| Compound | Symmetry | System | Theory | Remark | Electron affinity [eV] |
|---|---|---|---|---|---|
| AgZnInTe3 (010) surface | Cm, no. 8 | top layer AgZnInTe3, then AgZnInTe3, from the bulk band edges | r2SCAN+rVV10 | - | 4.38 |
| Cu2HgSiSe4 (001) surface | I-42m, no. 121 | top layer half a plane of Cu, then 2 Se, from the bulk band edges | DFT (r2SCAN) | - | 4.55 |
| La2MgVO6 (0001) surface | R-3, no. 148 | top layer half a plane of Mg, then LaO3, from the bulk band edges | r2SCAN+U | - | 1.79 |
| FeAl2 | Fddd | (010) surface, ending in Al over Fe, from the bulk band edges | hybrid DFT (HSE06) | - | 4.53 |
| quartz-type BAsO4 | P3121 | (10-11) surface, ending in half a plane of B over BO, from the bulk band edges | DFT (r2SCAN) | - | 4.05 |
| Sc3MoO7 (110) surface | C2221, no. 20 | top layer O, then 2 O and 2 Sc, from the bulk band edges | hybrid DFT (HSE06) | - | 4.49 |
| TaVO4 (110) surface | C2/m, no. 12 | top layer O, then O and V, from the bulk band edges | hybrid DFT (HSE06) | - | 3.15 |
| Cs2TlBr5 (100) surface | Pnma, no. 62 | top layer half a plane of Cs, then Cs, 3 Br, 3 Br, half a plane of Cs and Tl, from the bulk band edges | hybrid DFT (HSE06) | - | 3.09 |
| Y3VO7 (011) surface | C2221, no. 20 | top layer O, then O, O and 3 O, from the bulk band edges | hybrid DFT (HSE06) | - | 4.20 |
| HfTi2Pt4Sb4 (110) surface | I-42m, no. 121 | top layer Pt, then Ti2Sb2, from the bulk band edges | hybrid DFT (HSE06) | - | 3.30 |
| TlNdTe2 (10-14) surface | R-3m, no. 166 | top layer Te, then TlNd, from the bulk band edges | r2SCAN+rVV10 | 4f levels left out | 3.43 |
| ordered BeSnAs0.5P1.5 (100) surface | C2, no. 5 | top layer half a plane of AsP, then BeSn, from the bulk band edges | hybrid DFT (HSE06) | - | 4.10 |